formula, symmetry, system, functional, remark, result
Ca2Al2Se5, P-3m1, +1% biaxial strain in the (0001) plane, rVV10, -, atomic volume 26.9 A^3/atom
PdCu₄Sb, #216, sheared by +2.25% between the [001] and [110] axes, HSE, -, lowest zone-centre optic mode frequency (negative when imaginary) 25.13 cm-1
TaWS₂Se₂, #156, -, DFT-LDA, -, average DOS within approximately ±0.2 eV of the Fermi level 0.442 states/eV per atom
SrCuBiS₃, #63, -, MACE-MPA-0 (machine-learned potential), -, atomic volume 23.4 A^3/atom
CoAl₄, #139, sheared by +2.25% between the [110] and [001] axes, optB88-vdW, -, average DOS within approximately ±0.2 eV of the Fermi level 0.422 states/eV per atom
Zr₄Te₃S, #6, -, HSE, -, bulk modulus B 94 GPa
lonsdaleite Ge, -, sheared by +4.5% between the [0001] and [112̄0] axes, GFN1-xTB (tight binding), -, E_strained − E_unstrained 4.238 meV atom⁻¹; shearing stress (τ) 1.241 GPa
KICl₂, #194, -, revM11, -, theoretical band gap Eg 8.28 eV
CaLa2AgAl3Ge2, Amm2, -, rev-vdW-DF2, -, ΔHf -0.57 eV/atom
BiGaSb₂S₆, #160, fixed BiInSb₂S₆ cell, SevenNet-l3i5+D3(BJ) (machine-learned potential), without LO-TO splitting, top zone-centre optical mode 286 cm-1
TiSi₃C₄, #156, -, HSE, -, theoretical lowest direct bandgap 2.183 eV
CsRbTl₂Hg₂S₄, #3, under biaxial strain of +1% in the (001) plane, r2SCAN+D4, -, "mean electronic dielectric constant ε∞ 4.769; n_avg (long-wavelength limit, mean over directions) 2.184"
GaAl₂B₂N₅, #8, -, HSE, -, shortest bond length from B to its first coordination sphere 1.563 angstrom; maximum distance from B to its first-shell neighbors 1.694 angstrom
Zr₆CO₅, #123, -, WC, -, average DOS within approximately ±0.4 eV of the Fermi level 0.320 states/eV per atom
Hf₂VPt, #225, -, GGA-PBEsol, -, average DOS within approximately ±0.2 eV of the Fermi level 0.939 states/eV per atom; average vF 2.707 10⁵ m/s; spin polarisation near the Fermi level -61.59 %; highest spin moment of any atom 1.019 μ_B; isotropically averaged Drude plasma energy 3.950 eV; ⟨ρλ⟩ (orientational average) 10.80 10⁻¹⁶ Ω m²
Ga₃PAs₂, #156, "[0001] axis strained by +1.5%, remaining dimensions unchanged", r²SCAN, -, E_strained − E_unstrained 2.246 meV atom⁻¹; uniaxial stress σ (positive in tension) 2.394 GPa
ZrSi₂, #191, -, HSE, doubtful: it includes the strain energy of another functional's geometry, energy per atom referenced to the Cmcm structure 416.2 meV atom⁻¹
AgNb₃O₈, #15, -, HSE, -, theoretical lowest direct bandgap 3.514 eV
Bi₃SbTe₄Br₄, #8, -, rVV10, -, hole eff. mass (directional harmonic avg.) 0.911 m₀; G_Hill 8.82 GPa; Young's modulus E in the Hill approximation 23.21 GPa; highest Γ-point phonon frequency of the simulation cell 156.6 cm-1; formation energy referenced to the P21/m phases of SbTeBr and BiTeBr -0.582 meV atom⁻¹; VRH Poisson's ratio 0.315
MgSO₄, #82, -1% uniaxial strain parallel to [001], r²SCAN, -, lowest zone-centre optic mode frequency (negative when imaginary) 88.82 cm-1
AlB₃P₃As, #6, -, r²SCAN, -, "polycrystalline longitudinal sound velocity 9.051 km/s; speed of sound (shear waves, polycrystal) 5.640 km/s; Debye temperature from elastic constants 762.5 K"
Ga₂S₂Se, #9, under biaxial strain of -3% in the (001) plane, HSE, -, atomic volume 22.5 A^3/atom
ScAgMo₂O₈, #119, pressure: 7.5 GPa, GGA-PBEsol, doubtful, static relative permittivity 13.6
Sc₆SnSiO₂, #225, -, GGA-PBEsol, -, ΔHf -1.59 eV/atom